Simulation summary

V4Ni3 (P6/mmm) | HSE06 | E_f: -0.1 eV atom⁻¹
ZnSnPSb (Cc) | r2SCAN | E_f: -0.2 eV atom⁻¹
Sr2IrN2 (I4/mmm) | r²SCAN+SOC | E_f: -0.7 eV atom⁻¹
Zn2Ge2Sb3P (C2) | AM05 (remark: doubtful: it includes the strain energy of another functional's geometry) | E_f: 0.0 eV atom⁻¹
BaPbHfZrO6 (Cm) | PBEsol | E_f: -3.0 eV atom⁻¹
Sr2SbBr (I41/amd) | HSE06 | E_f: -1.7 eV atom⁻¹
Ta3V3Pt2 (R32) | r2SCAN | E_f: -0.5 eV atom⁻¹
CaRh2GaSi (P4/nmm) | HSE06 (remark: doubtful: it includes the strain energy of another functional's geometry) | E_f: -1.0 eV atom⁻¹
Al3GaP2Sb2 (Pm) | r2SCAN | E_f: -0.4 eV atom⁻¹
LuSc5Se4S4 (P-1) | r2SCAN | E_f: -2.1 eV atom⁻¹
LaYTaNbO8 (C2) | SevenNet-0 (machine-learned potential) | E_f: -3.2 eV atom⁻¹
In3Al3NP5 (P3m1) | r2SCAN | E_f: -0.4 eV atom⁻¹
Pt2PdSe6 (P-31m), atomically thin sheet, layer number N = 1 | r²SCAN+D3(BJ) | E_f: -0.3 eV atom⁻¹
Nb2WSi2 (P4/mbm) | LDA | E_f: -0.5 eV atom⁻¹
ZnCdMnNbO6 (P1) | TM (remark: doubtful: it includes the strain energy of another functional's geometry) | E_f: -1.9 eV atom⁻¹
Ag7AuAlGeSb (Cm) | SOGGA11 | E_f: 0.0 eV atom⁻¹